Lu(IO3)F2 [C2] by HSE06 hybrid DFT => theoretical band gap 5.37 eV
CaHF [F-43m] by r2SCAN meta-GGA => theoretical band gap 5.15 eV